First-principles data

Task: estimate the PBEsol on r²SCAN+rVV10 geometries result for Sc in place of Al paired with Sc in place of Al at the 180° domain wall on (21-30) in wurtzite AlN (an IDB* with a kink every 2½ cells, whose step moves those kinks, charge 0, defect at (0.333, 0.667, 0) and (-0.667, 0.667, 0) of the non-polar parent's cell, one defect per 82 Å² of wall) (remark: not checked against measurements).
Answer: overall energy barrier for the domain wall to pass the defect, easier direction 1.052 eV, overall DW propagation barrier across the defect site (harder direction) 1.098 eV and domain-wall motion barrier without the defect, for the same wall area 0.940 eV

Q: What does HSE06 on r²SCAN+rVV10 geometries give for polar orthorhombic HfO2 with Si substituting for 6.25% of the cations ((111) film at +1% biaxial strain, one quasi-random Hf30Si2O64 cell, uniform polarization reversal with oxygen crossing the cation planes, through Pbcm) (remark: not checked against measurements)?
A: The energy barrier for polarization reversal is 225.9 meV per formula unit.

Q: What does harmonic transition-state theory on optB88-vdW//rev-vdW-DF2 give for the reaction NH3* + F* → NH2* + HF* on Si-terminated IrSi(011) (axes b < a < c) (remark: the same calculation in rev-vdW-DF2 missed its lab check on barriers; no saddle was found on the path)?
A: The common logarithm of the rate constant of the forward reaction in s⁻¹ per site, at 200 °C and unit coverages is -2.5, the common logarithm of the rate constant of the forward reaction in s⁻¹ per site, at 300 °C and unit coverages is 0.1 and the common logarithm of the rate constant of the forward reaction in s⁻¹ per site, at 400 °C and unit coverages is 2.0.

Q: What does PBEsol + dilute-defect thermodynamics give for Al on Zr's site paired with interstitial Zr in Zr4Al3 (P6/mmm) (lowest such form found) (remark: not checked against measurements)?
A: The effective defect formation energy E_f,eff from the local Arrhenius slope of concentration at 300 °C, stoichiometric compound is 4.16 eV, the E_f^eff (300 °C, 0.2 at.% excess Al) is 3.35 eV and the E_f^eff (300 °C, 0.2 at.% excess Zr) is 4.97 eV.

Task: estimate the r²SCAN result for L12 Al3Li(111) with a flat, clean surface (primitive surface cell) (remark: not checked against measurements).
Answer: electron band-switching probability on reflection 0.35

Q: What does LAK on r²SCAN geometries give for a Ga atom (neighbours O at 1.84, 1.88 and 1.89 Å; H at 1.58 Å; nearest metal Ga at 2.77 Å; 1.58 Å from the defect) at an O vacancy holding one H (charge 0; as H on metal; the missing O was bonded to 1 In and 2 Ga; nearest metals Ga at 1.8 Å, Ga at 2.0 Å, In at 2.1 Å, Ga at 3.6 Å and Ga at 3.6 Å) in amorphous In-Ga oxide (In:Ga = 1:5) (remark: a learned potential made the glass; it may ionize in a larger cell; this form is never the stable one in HSE06)?
A: The s-orbital spin population in the atom's PAW sphere is 0.007 electrons, the on-site p spin magnetisation within the PAW radius is 0.010 electrons and the d-orbital spin population in the atom's PAW sphere is 0.005 electrons.

Q: What does PBEsol on HSE06 geometries give for Mo at the Hf position in monoclinic hafnium dioxide (P21/c) (charge -1, spin 3/2, about C1 symmetry, nucleus: Hf with 7 O at 2.05 to 2.24 Å, 3.16 Å from the atom with the most spin) (remark: hardly checked against measurements for such a metal; the isotropic part lacks core polarization)?
A: The A_iso(¹⁷⁷Hf) is 9.72 MHz and the ¹⁷⁷Hf anisotropic hyperfine parameter b (A∥ = a + 2b) is -0.18 MHz.

Q: What does LAK on r²SCAN geometries give for an O atom (bonded to 1 In and 2 Ga; 3.36 Å from the defect) at interstitial H (charge -1; as a hydroxyl; nearest metals Ga at 2.5 Å, In at 2.5 Å, Ga at 2.6 Å, Ga at 3.0 Å and Ga at 3.0 Å) in In-Ga-Zn oxide (amorphous, 2:3:1 metal atomic ratio) (remark: such values missed their lab check; a learned potential made the glass; it may ionize in a larger cell; metals trap two of the electrons, and in HSE06 such forms are almost never as stable as charge +1)?
A: The ¹⁷O quadrupolar coupling constant C_Q is 5.46 MHz.

Task: estimate the harmonic transition-state theory on r²SCAN+rVV10//rev-vdW-DF2 result for the decomposition of HCHO* to HCO* and H* on the Sc/Si-terminated (010) surface of ScSi indexed with c < a < b (remark: the same calculation in rev-vdW-DF2 missed its lab check on barriers; the program warned about an electronic state).
Answer: 300 °C reverse rate constant per site at unit coverages, log10(k/s⁻¹) 5.5

Task: estimate the r²SCAN result for H interstitial in amorphous InGaZnO4 (cooling rate 3 K/ps) (mean over sites) (remark: a learned potential made the glass; not checked against measurements; the RPA puts such levels lower in energy; some of its traps are shallow in r2SCAN, and may ionise in a larger cell).
Answer: (+/-) level's depth below the conduction band minimum -0.96 eV and energy separation EC − ET for the +1/-1 transition, each charge state having made any downhill hop -0.95 eV

Task: estimate the LAK on r²SCAN geometries result for a Zn atom (bonded to 4 O; 2.37 Å from the defect) at an O vacancy (charge 0; the missing O was bonded to 1 In and 3 Zn; nearest metals In at 1.5 Å, Zn at 1.5 Å, Zn at 2.4 Å, Zn at 2.9 Å and In at 3.5 Å) in In-Ga-Zn oxide (amorphous, 5:1:6 metal atomic ratio) (remark: such values missed their lab check; a learned potential made the glass; it may ionize in a larger cell).
Answer: ⁶⁷Zn quadrupole coupling constant (C_Q) 29.3 MHz

Q: What does LDA give for scandium-doped bulk AlN in the graphite-like hexagonal phase (sheets held planar, 25% doping on a cation basis, dopants filling neighboring sheets one by one) (stress-free, Al36Sc12N48 cell) (remark: the same calculation in HSE06 missed its lab check)?
A: The theoretical Eg (counting any defect levels) is 2.58 eV.

Q: What does PBE0-D3(BJ)//ωB97X-D3(BJ) give for the exit-channel complex of the protolysis RhF6(g) + N2H4(g) → Rh(NH2NH)F5(g) + HF(g) (quartet) (remark: not checked against measurements)?
A: The enthalpy relative to the separated reactants at 298 K is -338.5 kJ mol⁻¹.

Task: estimate the r²SCAN+rVV10 result for the etch step (*O)2SnF2 + H2O(g) → (*O)SnF2(OH) + *OH (H2O breaking the Sn-O back bond; once the site has reacted with 1 HF; Sn in place of the reacting Si atom; the site also has a dative bond to *OH) on hydroxylated (101) face of α-cristobalite (SiO2) bearing 4.9 Q³ silanols per nm² (1.63 nm² cell) (remark: not checked against measurements; other bonds change too).
Answer: relative energy of the product at the best site found (separated reactants as zero) -0.54 eV

Q: What does harmonic transition-state theory on optB88-vdW//rev-vdW-DF2 give for the reaction Ni(Me-amd)* + H* → Ni* + HMe-amd* on Ni/Si-terminated NiSi(111) (HMe-amd: N,N'-dimethylacetamidine, Me-amd: N,N'-dimethylacetamidinate) (remark: the same calculation in rev-vdW-DF2 missed its lab check on barriers; the saddle is only one stage's, and another may be higher; DFT didn't follow the whole path)?
A: The common logarithm of the rate constant of the forward reaction in s⁻¹ per site, at 200 °C and unit coverages is -3.4, the common logarithm of the rate constant of the forward reaction in s⁻¹ per site, at 300 °C and unit coverages is -0.5, the common logarithm of the rate constant of the forward reaction in s⁻¹ per site, at 400 °C and unit coverages is 1.5 and the 300 °C reverse rate constant per site at unit coverages, log10(k/s⁻¹) is 4.4.

Q: What does r²SCAN+rVV10//rev-vdW-DF2 give for the reaction cyclo[CCCH(O)CHCHCH]* → CCHCHCHCH(C)O* on Ru(10-11) (remark: the same calculation in rev-vdW-DF2 missed its lab check)?
A: The activation barrier relative to the adsorbed reactant is 1.01 eV.

Q: What does PBE0-D3(BJ)/SMD//B3LYP-D4 with no outer waters give for the aqueous complexation reaction [Au(H2O)4]³⁺ + SO4²⁻ = [Au(HSO4)(OH)(H2O)2]⁺ + H2O (ligand, in any protonation state: sulfate) (remark: the same calculation in ωB97M-V/SMD missed its lab check; the method's mean absolute error on like measurements is 8.8 log units)?
A: The log10 K_assoc at T = 25 °C is 31.2.

Q: What does r²SCAN give for In2Ba (Imma) (r2SCAN structure, axes a < b < c)?
A: The ρ₀λ product along a (constant mean free path approximation) is 43.4 ×10⁻¹⁶ Ω m², the product of bulk resistivity and electron mean free path for current along b, with constant mean free path is 84.5 ×10⁻¹⁶ Ω m², the (ρ₀λ)_c, constant mean free path is 71.5 ×10⁻¹⁶ Ω m² and the product of bulk resistivity and electron mean free path ρ0λ (constant λ, conductivity averaged over directions) is 61.4 ×10⁻¹⁶ Ω m².

Q: What does r²SCAN+rVV10 give for the reaction Hf-N-H* + BCl3 → Hf-N-BCl2* + HCl (next cycle's ligand exchange; following N-H* + HfCl4 → N-HfCl3* + HCl and then N-HfCl3* + NH3 → N-HfCl2(NH2)* + HCl and then N-HfCl2(NH2)* + NH3 → N-HfCl(NH2)2* + HCl and then N-HfCl(NH2)2* + NH3 → N-Hf(NH2)3* + HCl; the grafted Hf is bonded to one N and two NH2 of the surface) on β-Si3N4(0001) terminated with 6.0 NH2 and 6.0 NH groups per nm² (1.50 nm² cell)?
A: The interatomic distance of the newly created B-N bond in the reaction product is 1.46 Å.

Task: estimate the HSE06-D3//r²SCAN+rVV10 result for TiI4 adsorbed at the bare (101) facet of anatase-phase TiO2 (coverage 0.86 per nm², intact) (remark: not checked against measurements).
Answer: adsorption energy, defined as E(adsorbate/surface) − E(surface) − E(free adsorbate) -2.46 eV

Task: estimate the r²SCAN result for an O atom (neighbours Ga at 1.89 Å (which has 4 O), Zn at 1.99 Å (4 O), Ga at 1.99 Å (4 O), In at 2.29 Å (5 O); 2.43 Å from the defect) at interstitial H (charge -1; as H on metal; nearest metals Ga at 1.7 Å, In at 2.1 Å, In at 2.4 Å, Zn at 2.8 Å and In at 3.0 Å) in amorphous In-Ga-Zn oxide (In:Ga:Zn = 1:2:1) (remark: not checked against measurements; a learned potential made the glass; usually not the lowest form at this charge; includes a lasting rearrangement of the glass; without the cell's charged background, about 0.2 eV higher per unit of positive charge; with the core hole its sign may differ).
Answer: initial-state ΔBE(O 1s) vs. the O mean in the defect-free film -0.19 eV and ΔEB(O 1s, initial state) with respect to the same site in the defect-free cell -0.61 eV

Task: estimate the r²SCAN+rVV10//rev-vdW-DF2 result for the reaction CH2CH(CH2)O* → CH2CH(CH)O* + H* on Ir(111) (remark: not checked against measurements).
Answer: energy change of the surface reaction, each species adsorbed on its own 0.43 eV

Q: What does optB88-vdW//r²SCAN+rVV10 give for the reaction Mo(PhEt)2 → C16H19Mo* + H* (by C-H scission, on the surface's metal atoms; Mo(PhEt)2 = bis(ethylbenzene)molybdenum) at a full inhibitor layer of aniline (bound by aniline → C6H6N* + ½ H2; 4.5 per nm²) on pristine TiN(100) (1.78 nm² cell) (remark: not checked against measurements; a structure isn't fully relaxed; from a constrained structure, not a true saddle)?
A: The transition-state energy relative to the separated reactants is 3.51 eV, the activation barrier from the adsorbed state is 4.42 eV and the shift of the transition-state energy by the inhibitor, inhibited less uninhibited surface, each at its best site is 3.62 eV.

Q: What does unimolecular rate theory on PBE0-D3(BJ) give for gaseous Al(C2H5)2(MeCp) (10 Pa in 100 Pa of N2) (remark: the same calculation in ωB97M-V missed its lab check on main-group rates)?
A: The log10 of the total unimolecular decomposition rate constant in s⁻¹ at 100 °C, one-step channels is -9.1, the log10 of the total unimolecular decomposition rate constant in s⁻¹ at 200 °C, one-step channels is -4.4, the log10 of the total unimolecular decomposition rate constant in s⁻¹ at 300 °C, one-step channels is -1.4, the log10 of the total unimolecular decomposition rate constant in s⁻¹ at 400 °C, one-step channels is 0.8 and the T(k_tot = 0.01 s⁻¹) for one-step unimolecular decomposition is 275 °C.

Q: What does RPBE//rev-vdW-DF2 give for the reaction CCHCHO* + O* → CCHCO* + OH* on the Co(0001) surface?
A: The Ea relative to separately adsorbed reactants is 1.57 eV.

Task: estimate the r²SCAN result for the Σ13 (111) twist grain boundary in fcc Cu (remark: this method missed its lab check).
Answer: γGB 0.412 J/m2 and interfacial excess volume per unit area 0.12 Å

Q: What does B2GP-PLYP-D3(BJ)//ωB97X-D3(BJ) give for gaseous CoCp(CO) (name: carbonyl(cyclopentadienyl)cobalt) (remark: not checked against measurements; spin-contaminated)?
A: The vertical electron detachment energy of the anion is 0.88 eV.

Task: estimate the ωB97M-V/SMD//B3LYP-D4 result for the transition state in the aqueous cleavage of the Zr-O bond of Zr(OH)3-OZr(OH)3 (a cluster model of ZrO2) by NH2OH (by its O) (3 further explicit waters, etchant at 1 mol/L, direct path with no adduct; at this point: Zr-O forms and Zr-O breaks).
Answer: Zr-O Wiberg bond order (bond to the leaving group) 0.04, IAO atomic charge at the Zr centre 1.70 e and intrinsic atomic orbital (IAO) charge of the departing oxygen -0.88 e

Q: What does RPBE on rescaled rev-vdW-DF2 geometries give for the δ-Ni2Si(100) slab in which one Si atom 3.1 Å below the Ni-terminated surface is replaced by I (axes b < a < c) (remark: the same calculation in rev-vdW-DF2 missed its lab check on pure metals; metastable, as a structure with a displaced host atom lies lower; reference state: a host atom moved far off its site)?
A: The energy change on moving the impurity to this site from an equivalent site 3.5 Å below the surface is 0.41 eV.

Task: estimate the PBEsol on HSE06 geometries result for interstitial N in alpha-Al2O3 (R-3c) (charge 0, spin 1/2, about C1 symmetry, nucleus: Al with 6 O at 1.72 to 1.98 Å, 2.51 Å from the atom with the most spin) (remark: the isotropic part lacks core polarization).
Answer: ²⁷Al Fermi contact coupling A_iso 13.8 MHz and b(²⁷Al) = (A∥ − A_iso)/2 2.92 MHz

Q: What does HSE give for an interstitial Cr atom in anosovite-type tantalum(V) nitride (remark: a lower state may be missing; a further charge may be stable; this method missed its lab check)?
A: The lowest thermodynamically stable charge state is 0.00 e.

Task: estimate the transition-state theory on rev-vdW-DF2//r²SCAN+rVV10 result for the reaction MoO2Cl2 → MoOCl2* + O* at a full inhibitor layer of pyridine (bound by pyridine → C5H4N* + ½ H2; 4.7 per nm²) on bare W(110) (1.48 nm² cell, gas at 10 Pa) (remark: not checked against measurements; from a constrained structure, not a true saddle; the inhibitors move aside, over an unknown barrier; the rate leaves out the wait in a deeper state, so may be far too fast; the top may be a constrained point on the way into the layer; with estimated vibrations).
Answer: log10(k_rev/s⁻¹) at 400 °C 6.0